DFT-PBE run on orthorhombic palladium monosilicide, (001) surface plane, 15.4 Å thick film finished: average DOS within approximately ±0.2 eV of the Fermi level = 0.384 states/eV per atom
DFT-PBEsol run on NiCuAl2 [P4/mmm], (110) surface, 4.1 Å film finished: average DOS within approximately ±0.2 eV of the Fermi level = 0.366 states/eV per atom
DFT-PBEsol run on hafnium disilicide (HfSi2), (110)-oriented slab, thickness ≈ 11 Å, Ti substituted for the outermost Hf (remark: doubtful) finished: average DOS within approximately ±0.2 eV of the Fermi level = 0.351 states/eV per atom
DFT-PBE run on cubic titanium (Ti) [Fm-3m, #225], (110) surface plane, 8.6 Å thick film finished: average DOS within approximately ±0.2 eV of the Fermi level = 1.478 states/eV per atom